Calculated properties

Formula  Space group  Case  Method  Remark  Result  experiment
Sn2S3Se  #156  (0001) plane strained biaxially by +1%, remaining dimensions unchanged  PBEsol+D3(BJ)  -  strain energy per atom 1.894 meV per atom; average in-plane stress (tensile positive) 1.609 GPa  -
27R-SiC  R3m  +0.8% uniaxial strain along [11-20]  GFN1-xTB (tight binding)  doubtful  conduction-band effective mass 0.58 m0  unstrained SiC (phase not stated): electron mass = 0.6 m_e (mean value)